{"formula": "Sr3ScIn12", "sg": "P4/mmm", "case": "neutral Sr vacancy (site 1 of 2), 32-atom cell, from the pure elements", "xc": "PET-OMat-S (machine-learned potential)", "E_f [eV]": 1.8}
{"formula": "C2 Ta1 Ti1", "sg": "P4/mmm, no. 123", "case": "V(Ti)^0 defect, 32-atom cell, chemical potentials of the pure elements", "xc": "PET-OMAD-S (machine-learned potential)", "E_f [eV]": 6.5}
{"formula": "Mo2 S1 Se2 Te1", "case": "V(Se)^0 defect (site 1 of 2) in a sheet, 36-atom cell, chemical potentials of the pure elements", "xc": "r2SCAN", "E_f [eV]": 2.9}
{"formula": "Cu3 Ga1 Sr4", "sg": "Pmm2, no. 25", "case": "V(Sr)^0 defect (next to 7 Cu and 6 Sr), 32-atom cell, chemical potentials of the pure elements", "xc": "r2SCAN+SOC", "remark": "doubtful: it includes the strain energy of another functional's geometry", "E_f [eV]": 1.6}